crystal & case & method & remark & result \\
\hline
amorphous InGaZnO4 with 6.9 OH/nm² & RuO4 adsorbed, slab cell with a surface area of 1.16 nm² & r²SCAN+rVV10 & one patch of a glass that a learned potential made; the slab has a lower form & d(Ru_ads–O_surf), shortest 2.38 Å; d(O_ads–H_surf), shortest 1.82 Å; net Bader charge of the adsorbed molecule -0.14 e \\
amorphous MoO3 with 4.1 OH per nm² (a model of molybdenum's native oxide) & (1,3-cyclohexadiene)(p-cymene)ruthenium adsorbed, 1.46 nm² cell & r²SCAN+rVV10 & one patch of a glass that a learned potential made & d(Ru_ads–O_surf), shortest 2.03 Å; percentage elongation of the most stretched Ru-C bond of the adsorbate 12 %; net Bader charge of the adsorbed molecule 1.72 e \\